Computed values

bond scission in Ta(CH3OH)(CH3O)(NH)* to give Ta(CH3O)(NH)* and CH3OH* on the N-terminated ε-TaN(10-11) slab was studied in harmonic transition-state theory on optB88-vdW//rev-vdW-DF2 (remark: the same calculation in rev-vdW-DF2 missed its lab check on barriers), where its log10 of the forward rate constant in s⁻¹ (200 °C) equals 7.2, its log10 of the forward rate constant in s⁻¹ (300 °C) equals 8.4, its log10 of the forward rate constant in s⁻¹ (400 °C) equals 9.3 and its log10 of the backward rate constant in s⁻¹ (300 °C, per site at unit coverages) equals 4.0. A Ga atom (bonded to 4 O; 3.01 Å from the defect) at an O vacancy holding two H (charge 0; as two H on metals; the missing O was bonded to 4 In; nearest metals In at 1.9 Å, In at 2.2 Å, In at 2.4 Å, In at 2.4 Å and Ga at 3.4 Å) in In-Ga-Zn oxide (amorphous, 3:1:2 metal atomic ratio) was studied in r²SCAN (remark: not checked against measurements; a learned potential made the glass; with the core hole its sign may differ), where its initial-state Ga 1s binding-energy shift (relative to its element's mean in the defect-free film) equals -0.07 eV and its initial-state Ga 1s binding-energy shift (relative to the same atom without the defect) equals 0.00 eV. A Zn atom (bonded to 5 O at 2.01 to 2.15 Å) (the higher in coupling of 2 such) in amorphous In-Zn-O with In:Zn = 1:3 (non-defective cell, melt-quench realization 2) was studied in LAK on r²SCAN geometries (remark: such values missed their lab check; a learned potential made the glass), where its quadrupole coupling C_Q of ⁶⁷Zn equals 27.7 MHz. a single Co adatom on one-layer WS2 was studied in GGA-PBEsol (remark: the same calculation in r2SCAN+rVV10 missed its lab check on barriers), where its hopping diffusion barrier in the easiest direction equals 0.992 eV. Interstitial H next to interstitial H in cubic BAs [F-43m] (charge 0, C3v symmetry, local vibrational mode: the 2nd highest of 6, mainly a stretch of As-H) was studied in HSE06 at r²SCAN's lattice (remark: the cell may be too small), where its harmonic wavenumber (64-site cell, one k-point) equals 2221 cm-1. Within optB88-vdW//rev-vdW-DF2, breakdown of Rh(CH3)(PF3)2 already adsorbed on rhodium (211) into Rh(PF3)2* and CH3* (remark: this method puts whole depositions too far uphill) is found to have a reaction energy (each species adsorbed separately) of -0.79 eV. Within CCSD(T)//ωB97X-D3(BJ), the gas-phase ion-pair formation e⁻ + InMe2(NSi2H6) → InMe2⁺ + NSi2H6⁻ + e⁻ (remark: not checked against measurements) is found to have a thermochemical threshold energy at 0 K of 6.64 eV. Within rev-vdW-DF2 on r²SCAN+rVV10 geometries, one Al atom on free-standing monolayer h-BN with a single B vacancy, at 4% biaxial tension (remark: the same calculation in r2SCAN+rVV10 missed its lab check) is found to have a binding energy (at its deepest site, against the free atom, positive if bound) of 11.60 eV and an energy relative to an adatom on the pristine sheet (at its deepest site) of -11.21 eV. Within r²SCAN, an O atom (neighbours Ga at 1.78 Å (which has 4 O), Ga at 1.79 Å (4 O); 3.39 Å from the defect) at interstitial H (charge -1; as H on metal; nearest metals Zn at 1.6 Å, Zn at 1.8 Å, In at 2.7 Å, Zn at 3.2 Å and Zn at 3.6 Å) in amorphous InGaZnO4 quenched at 270 K/ps (remark: not checked against measurements; a learned potential made the glass; the structure isn't a minimum in HSE06; usually not the lowest form at this charge; without the cell's charged background, about 0.2 eV higher per unit of positive charge; with the core hole its sign may differ) is found to have an initial-state O 1s binding-energy shift (relative to its element's mean in the defect-free film) of -0.90 eV and an initial-state O 1s binding-energy shift (relative to the same atom without the defect) of -0.97 eV. An ordered monolayer of the phosphonic acid C12H27O3P (R-PO(OH)2 → RPO3H* + ½ H2, R = dodecyl) on pristine (111) facet of Cu was studied in r²SCAN+rVV10 on rev-vdW-DF2 geometries (remark: not checked against measurements; a small difference, which magnifies errors), where its reaction energy per added molecule (on going from 3.64 to 4.55 per nm², negative if favourable) equals -2.4 eV and its reaction energy per added molecule (on going from 4.55 to 5.21 per nm², negative if favourable) equals -2.7 eV. Within LAK + Landauer transport, fluorite CoSi2 Σ11 (113)[1-10] STGB containing Sn substituted for Co (boundary loaded with 1.07 solute atoms per nm²) (remark: the same calculation in r2SCAN missed its lab check on pure metals' clean boundaries; may not be converged) is found to have a specific resistance added to the clean boundary's of 0.62 fΩ m², a specific resistance of 2.68 fΩ m², a mean electron reflection probability of 68.0 % and a Landauer conductance per area of 0.2540 ×10¹⁵ S/m². The reaction Ru(EtCp)2 → C14H17Ru* + H* (by C-H scission; Ru(EtCp)2 = bis(ethylcyclopentadienyl)ruthenium) at a full inhibitor layer of 3-hexyne (bound by hexyne → C6H9* + ½ H2; 3.4 per nm²), less one molecule per cell, on bare Co(0001) (1.47 nm² cell) was studied in optB88-vdW//r²SCAN+rVV10 (remark: not checked against measurements), where its transition-state energy (relative to the separated reactants) equals 0.03 eV, its activation barrier (from the adsorbed state) equals 1.03 eV, its shift of the transition-state energy by the inhibitor (inhibited less uninhibited surface, each at its best site) equals 0.48 eV and its reaction energy (from the separated reactants to the adsorbed products) equals -0.36 eV.